## Li7Cu (space group Pmmm)
MS2 results
remark: doubtful: it includes the strain energy of another functional's geometry
energy relative to the Cmmm structure: 7.76 meV/atom

## monoclinic Cs2PbZn2S4 (space group C2/m, #12), -0.8% (001) biaxial strain
r2SCAN-L results
volume: 27.4 Å³ per atom